Simulation summary

formula & symmetry & method & hole mass (harmonic mean over directions) [m_e] \\
\hline
Al$_{2}$AsSb & P$\bar{4}$m2 & MS2 & 0.248 \\